Simulation summary

1. charge-compensated Li-doped tetragonal Hf₀.₅Zr₀.₅O₂ (P42/nmc) with Li on 6.25% of cation sites and vacancies on 4.69% of O sites, zero stress, one Hf₁₅Zr₁₅Li₂O₆₁ special quasirandom structure (SQS): r²SCAN (remark: not checked against measurements; the tetragonal cell is distorted, and is tetragonal only on average; nearer to cubic than to tetragonal) shortest edge of the pseudocubic cell 5.100 Å, middle edge of the pseudocubic cell 5.123 Å, longest edge of the pseudocubic cell 5.142 Å
2. terbium-doped Hf₀.₅Zr₀.₅O₂, antipolar orthorhombic phase (Pbca), 6.25% of cation sites doped, 1.56% of oxygen sites vacant as compensation, zero stress, one Hf₁₅Zr₁₅Tb₂O₆₃ special quasirandom structure (SQS): GGA-PBEsol (remark: not checked against measurements) shortest edge of the pseudocubic cell 5.025 Å, middle edge of the pseudocubic cell 5.089 Å, longest edge of the pseudocubic cell 5.248 Å
3. magnesium-doped HfO₂, antipolar orthorhombic phase (Pbca), 6.25% of cation sites doped, 3.12% of oxygen sites vacant as compensation, in-plane cell vectors of the polar phase's (111) plane scaled by -2% biaxial strain, own orientation of lowest energy, one special quasi-random Hf₃₀Mg₂O₆₂ cell: GGA-PBEsol (remark: not checked against measurements) shortest edge of the pseudocubic cell 4.974 Å, middle edge of the pseudocubic cell 5.040 Å, longest edge of the pseudocubic cell 5.156 Å
4. polar orthorhombic (Pca21) ZrO2 with La on 6.25% of the cation sites and Nb on 6.25% of the cation sites, clamped to the polar phase's (001) plane at +2% biaxial strain, in its own lowest orientation, one quasi-random Zr28La2Nb2O64 cell: LDA (remark: not checked against measurements) shortest edge of the pseudocubic cell 4.980 Å, middle edge of the pseudocubic cell 5.153 Å, longest edge of the pseudocubic cell 5.335 Å